scheelite-type barium tungstate; B3LYP; electronic dielectric constant 3.07
rock-salt AgBr [Fm-3m]; PBEsol; electronic dielectric constant 6.54 [experiment: electronic permittivity 4.62 (NaCl type)]